Calculated properties

tetragonal YVPd$_{6}$ (space group P4/mmm)
functional: r2SCAN meta-GGA
remark: metallic, and in good metals electrons carry most of the heat
bulk over shear modulus: 2.27
longitudinal sound speed: 4.92 km/s
transverse sound speed: 2.60 km/s
mean sound speed: 2.90 km/s
Debye temperature: 344 K
minimum lattice thermal conductivity: 0.89 W/(m K)

tetragonal CoNi$_{9}$Cu$_{2}$ (space group P4/mmm)
functional: r2SCAN meta-GGA
remark: metallic, and in good metals electrons carry most of the heat
bulk over shear modulus: 2.27
longitudinal sound speed: 5.99 km/s
transverse sound speed: 3.16 km/s
mean sound speed: 3.53 km/s
Debye temperature: 478 K
minimum lattice thermal conductivity: 1.4 W/(m K)